First-principles data

compound; case; functional; remark; thermochemical threshold energy at 0 K [eV]
the gas-phase dissociative ionization e⁻ + AsMe2(iPr) → AsMe(iPr)⁺ + CH3 + 2 e⁻; -; PBE0-D3(BJ)//ωB97X-D3(BJ); not checked against measurements; 10.04
gas-phase dissociative ionization e⁻ + NsBu2 → CH3CH2CH(CH3)N + CH3CHCH2CH3⁺ + 2 e⁻; parent molecule: di-sec-butylaminyl radical; B2GP-PLYP-D3(BJ)//ωB97X-D3(BJ); not checked against measurements; 10.27